HfGe4SiN8 (R3m), +1.6% equibiaxial strain in (10-10)
functional: PBE+rVV10L
volume: 10.8 Å³/atom

PbCdSSe (R3m)
functional: GGA-PBEsol
volume: 23.9 Å³/atom

ordered TlCuCl1.5Br1.5 (Cm)
functional: GGA-PBEsol
density of states within about 0.2 eV of the Fermi level: 0.637 states/eV per atom

rock-salt niobium carbide, -1.5% equibiaxial strain in (111)
functional: GGA-PBEsol
density of states within about 0.2 eV of the Fermi level: 0.355 states/eV per atom
mean Fermi velocity: 8.219 10⁵ m/s
energy relative to the unstrained cell: 9.436 meV/atom
mean in-plane stress, positive in tension: -9.317 GPa

In2AlN2Sb (P3m1)
functional: GGA-PBEsol
remark: doubtful
density of states within about 0.2 eV of the Fermi level: 0.191 states/eV per atom

NiRuGdSi2 (I-4m2), under uniaxial strain of +2.25% in the [001] direction
functional: r²SCAN
magnetic moment: 1.45 μB/atom

ordered SrZr0.5Ti0.5O3 (P4/mmm)
functional: HSE
computed smallest direct gap: 3.614 eV

ordered In0.75Al0.25N (Pc)
functional: HSE03
computed smallest direct gap: 1.288 eV

Sn2GePb7 (Imm2)
functional: GGA-PBEsol
density of states within about 0.2 eV of the Fermi level: 0.230 states/eV per atom

As2O3 (Pccn)
functional: PBE+D3(BJ)
density: 4.252 g/cm³
mean distance to the nearest neighbour: 1.858 Å
lattice constant a: 4.719 Å
lattice constant b: 12.56 Å
lattice constant c: 5.216 Å
mean distance from the As site to its 3 nearest neighbours: 1.860 Å
measured: As2O3 (amorphous): density = 3738 kg/m³ (298 K)

Ta6C2N (P312), +1.5% equibiaxial strain in (0001)
functional: MACE-MPA-0 (machine-learned potential)
volume: 14.0 Å³/atom

ZnPtCd2 (P4/mmm), -3.6% equibiaxial strain in (001)
functional: GGA-PBEsol
volume: 16.8 Å³/atom

Fe3MnGe8 (C222), under uniaxial strain of -1% in the [010] direction
functional: DFT-LDA
magnetic moment: 0.32 μB/atom

ScNbTe2 (P-3m1)
functional: PET-OMAD-S (machine-learned potential)
bulk modulus: 93 GPa

SnMg3 (Pm-3m)
functional: GGA-PBEsol
density of states within about 0.2 eV of the Fermi level: 0.396 states/eV per atom
mean Fermi velocity: 9.645 10⁵ m/s

H2CdTiO4 (Pm)
functional: MACE-MPA-0 (machine-learned potential)
shear modulus (Hill average): 48.09 GPa
Young's modulus (Hill average): 123.2 GPa
Poisson's ratio (Hill average): 0.281
longitudinal speed of sound in a polycrystal: 5.792 km/s
transverse speed of sound in a polycrystal: 3.198 km/s
elastic Debye temperature: 492.6 K

AgAuNb2Sc2 (P1), Cm ordering
functional: GGA-PBE
lattice constant a: 3.023 Å
lattice constant b: 6.032 Å
lattice constant c: 6.698 Å
density: 8.327 g/cm³
mean distance to the nearest neighbour: 2.966 Å

La2SSe2 (P-6m2)
functional: PET-MAD-S 1.6+D3(BJ) (machine-learned potential)
remark: without LO-TO splitting
highest zone-center phonon: 314 cm-1

VAlZn4O8 (P2/m)
functional: SevenNet-l3i5 (machine-learned potential)
volume: 10.6 Å³/atom

WTi (Cmmm), +3% equibiaxial strain in (010)
functional: EAM (force field)
lowest optical phonon at the zone centre (negative if imaginary): 102.9 cm⁻¹

ordered Hf0.25Zr0.75S2 (P1)
functional: vdW-DF-cx
computed band gap: 0.73 eV

ordered Sn0.125Si0.875C (R3m)
functional: GFN1-xTB (tight binding)
hole mass (harmonic mean over directions): 1.430 m_e

Mg2CdZn3S6 (P3m1)
functional: MACE-MPA-0 (machine-learned potential)
volume: 22.2 Å³/atom

HfSnO4 (Cmmm)
functional: GW (G0W0@PBEsol)
computed band gap: 3.73 eV